Calculations on *CCHCHC + *O → *CCHCC + *OH on Mo(110) with optB88-vdW//rev-vdW-DF2 (remark: the same calculation in rev-vdW-DF2 missed its lab check) yield an activation barrier from reactants adsorbed at infinite separation of 2.34 eV.
With RPBE//rev-vdW-DF2, we obtain for *CH$_{3}$C(C)O + *O → *CH$_{2}$C(C)O + *OH on Ru(10$\bar{1}$5) an activation barrier from reactants adsorbed at infinite separation of 1.31 eV.
With rev-vdW-DF2, we obtain for the adsorbate reaction SiF* + H* ⟶ HF* + Si* on the (111) surface of rhodium (remark: this method missed its lab check) an activation barrier from reactants adsorbed at infinite separation of 2.29 eV.
Calculations on the Langmuir–Hinshelwood step cyclo[C(CHCH$_{2}$)CHCHCHCH](a) + O(a) → cyclo[C(CHCH)CHCHCHCH](a) + OH(a) over Ir(111) with optB88-vdW//rev-vdW-DF2 (remark: the same calculation in rev-vdW-DF2 missed its lab check) yield an activation barrier from reactants adsorbed at infinite separation of 1.60 eV.
With r²SCAN+rVV10//rev-vdW-DF2, we obtain for the reaction TiI4* + SiH3* → TiI3* + SiH3I* on Si-terminated C49-TiSi2(021) (axes a < c < b) (remark: the same calculation in rev-vdW-DF2 missed its lab check; the surface itself rearranges; further bonds break past the saddle) an activation barrier from reactants adsorbed at infinite separation of 1.55 eV.